DFT results

OsAl (space group Pm-3m), interstitial Br, most stable site, Br next to 2 Al and 4 Os, Br taken from HBr with release of H2 by RPBE on rescaled r2SCAN geometries (remark: not checked against measurements; the small cell strains the interstitial, raising its energy) → solution energy (without zero-point energy) 8.68 eV, solution energy (with zero-point energy from r2SCAN) 8.70 eV
extra Pb atom in organosilicate glass (SiCOH) with CH<sub>2</sub> as a quarter of its bridges, charge state +1, E<sub>F</sub> at midgap, averaged over the lowest-energy site of each cell by PBEsol on r2SCAN geometries (remark: not checked against measurements; the glass is a bond-switching model) → solution energy (against bulk Pb) 2.55 eV, solution energy (against a free Pb atom) -0.79 eV
glassy Y<sub>2</sub>O<sub>3</sub>, one N2 molecule, guest in the most stable position of one cell, its centre 1.99 Å from the nearest atom of the empty glass, nearest guest–host pair N–Y at 2.56 Å by PBE0-D3(BJ) on r2SCAN+rVV10 geometries (remark: not checked against measurements; a learned potential made the glass; bonds of the glass change) → solution energy (from the free gas, negative if bound) 0.33 eV
zirconium disilicide (ZrSi<sub>2</sub>) (space group Cmcm, #63), vanadium substitutional on Zr, Δμ<sub>i</sub> ≤ 0 and vacancy E<sub>f</sub> ≥ 0 as the only bounds on the rich limits, no limits from other compounds by r2SCAN (remark: not checked against measurements) → solution energy (Zr-rich, V from bulk V) 1.60 eV, solution energy (Si-rich, V from bulk V) 0.02 eV